Simulation summary

We ran r2SCAN+U on YMo16O44 (space group P1) and found that its zz component of the Y electric-field-gradient tensor in its principal axis system is -0.85 ×10²¹ V/m² and its quadrupole asymmetry parameter for yttrium is 0.70.
We ran r²SCAN on SrIrSn (space group C2/m) and found that its zz component of the Sr electric-field-gradient tensor in its principal axis system is -6.89 ×10²¹ V/m², its quadrupole asymmetry parameter for strontium is 0.30, its magnitude of e²qQ/h at the Sr site is 50.8 MHz, its highest Sr NQR frequency is 8.41 MHz, its zz component of the Sn electric-field-gradient tensor in its principal axis system is 22.4 ×10²¹ V/m² and its quadrupole asymmetry parameter for tin is 0.65.
We ran r2SCAN+rVV10 on KNa2InCl4 (space group P2/m) and found that its zz component of the K electric-field-gradient tensor in its principal axis system is -1.43 ×10²¹ V/m², its quadrupole asymmetry parameter for potassium is 0.02, its magnitude of e²qQ/h at the K site is 2.09 MHz, its highest K NQR frequency is 1.05 MHz, its zz component of the In electric-field-gradient tensor in its principal axis system is -1.79 ×10²¹ V/m² and its quadrupole asymmetry parameter for indium is 0.38.
We ran r2SCAN+rVV10 on C6H26N4O10S2 (space group P-1) and found that its zz component of the S electric-field-gradient tensor in its principal axis system is -0.88 ×10²¹ V/m², its quadrupole asymmetry parameter for sulfur is 0.38, its magnitude of e²qQ/h at the S site is 1.48 MHz and its highest S NQR frequency is 0.759 MHz.
We ran r²SCAN on PdRhTe (space group P2_1/m) and found that its zz component of the Te electric-field-gradient tensor in its principal axis system is -11.7 ×10²¹ V/m² and its quadrupole asymmetry parameter for tellurium is 0.23.
When Y2NiIrIn4 (space group Amm2) is calculated with r²SCAN, the zz component of the Ni electric-field-gradient tensor in its principal axis system is 1.94 ×10²¹ V/m², the quadrupole asymmetry parameter for nickel is 0.80, the magnitude of e²qQ/h at the Ni site is 7.60 MHz and the highest Ni NQR frequency is 4.18 MHz.
We ran r²SCAN on Ba3RhIn3 (space group C2/m) and found that its zz component of the Rh electric-field-gradient tensor in its principal axis system is -6.59 ×10²¹ V/m² and its quadrupole asymmetry parameter for rhodium is 0.20.
When Rb2LiAlSb2 (space group Ibam) is calculated with r2SCAN+rVV10, the zz component of the Rb electric-field-gradient tensor in its principal axis system is -1.40 ×10²¹ V/m², the quadrupole asymmetry parameter for rubidium is 0.12, the magnitude of e²qQ/h at the Rb site is 4.51 MHz, the highest Rb NQR frequency is 2.26 MHz, the zz component of the Li electric-field-gradient tensor in its principal axis system is 0.085 ×10²¹ V/m² and the quadrupole asymmetry parameter for lithium is 0.49.